Calculated properties

Ba₂BiSbO₆ (C2/m, #12) was studied in r²SCAN, where its volumetric mass density equals 7.405 g/cc, its mean distance to the closest neighbouring atom equals 2.180 Å, its cell parameter a equals 10.47 Å, its unit cell dimension b equals 6.042 Å, its c-axis length equals 6.096 Å and its interaxial angle β in the conventional cell equals 125.3 °. Within GGA-PBEsol, MgZnGa (I-4m2) is found to have a volumetric mass density of 4.257 g/cc, a mean distance to the closest neighbouring atom of 2.624 Å, a cell parameter a of 4.942 Å, a c-axis length of 5.093 Å and a mean distance d_avg of the 6 nearest atoms from the Zn site of 2.702 Å. Experimentally, MoN (B1, Fm-3m) has a = 4.24 Å (film, after annealing at 6 GPa and 1200 C, minority phase, X-ray diffraction). Experimentally, MoN (hexagonal) has a density of 9.2 g/cm³ (298 K). B1-MoN (Fm-3m) was studied in GGA-PBEsol, where its volumetric mass density equals 9.221 g/cc, its mean distance to the closest neighbouring atom equals 2.147 Å, its cell parameter a equals 4.295 Å and its mean distance d_avg of the 6 nearest atoms from the Mo site equals 2.147 Å. PbGeSi14 (P-42m) was studied in GGA-PBE, where its volumetric mass density equals 3.228 g/cc, its mean distance to the closest neighbouring atom equals 2.397 Å, its cell parameter a equals 5.573 Å, its c-axis length equals 11.15 Å and its mean distance d_avg of the 4 nearest atoms from the Pb site equals 2.599 Å. ordered CuIn₀.₅Al₀.₅O₂ (P312, #149) was studied in GGA-PBE, where its volumetric mass density equals 5.667 g/cc, its mean distance to the closest neighbouring atom equals 1.927 Å, its cell parameter a equals 5.398 Å and its c-axis length equals 11.60 Å. Within r²SCAN, SnGa (Aem2, #39) is found to have a volumetric mass density of 6.152 g/cc, a mean distance to the closest neighbouring atom of 2.690 Å, a cell parameter a of 11.83 Å, a unit cell dimension b of 4.220 Å, a c-axis length of 8.150 Å and a mean distance d_avg of the 7 nearest atoms from the Sn site of 3.169 Å. Within r²SCAN, ordered SrZr₀.₅Ti₀.₅O₃ (P4/mmm, #123) is found to have a volumetric mass density of 5.164 g/cc, a mean distance to the closest neighbouring atom of 2.143 Å, a cell parameter a of 4.052 Å, a c-axis length of 8.036 Å and a mean distance d_avg of the 6 nearest atoms from the Zr site of 2.052 Å. GaB₃SbAs₃ (Ima2, #46) was studied in GGA-PBEsol, where its volumetric mass density equals 5.489 g/cc, its mean distance to the closest neighbouring atom equals 2.163 Å, its cell parameter a equals 7.221 Å, its unit cell dimension b equals 7.267 Å and its c-axis length equals 10.35 Å. GaAl₂Sb₃ (Imm2, #44) was studied in GGA-PBEsol, where its volumetric mass density equals 4.652 g/cc, its mean distance to the closest neighbouring atom equals 2.656 Å, its cell parameter a equals 4.355 Å, its unit cell dimension b equals 13.05 Å, its c-axis length equals 6.143 Å and its mean distance d_avg of the 4 nearest atoms from the Sb site equals 2.664 Å. Within rev-vdW-DF2, TlAl₂CSb (P4mm, #99) is found to have a volumetric mass density of 5.771 g/cc, a mean distance to the closest neighbouring atom of 2.300 Å, a cell parameter a of 3.774 Å, a c-axis length of 7.921 Å and a mean distance d_avg of the 4 nearest atoms from the Sb site of 2.798 Å. Lu3ScAg4 (Im-3m) was studied in GGA-PBE, where its volumetric mass density equals 9.402 g/cc, its mean distance to the closest neighbouring atom equals 3.062 Å, its cell parameter a equals 7.072 Å and its mean distance d_avg of the 8 nearest atoms from the Lu site equals 3.062 Å. MnRhB₂P₂ (Pm, #6) was studied in GGA-PBEsol, where its volumetric mass density equals 6.062 g/cc, its mean distance to the closest neighbouring atom equals 2.069 Å, its cell parameter a equals 4.258 Å, its unit cell dimension b equals 3.108 Å, its c-axis length equals 5.171 Å and its interaxial angle β in the conventional cell equals 104.9 °.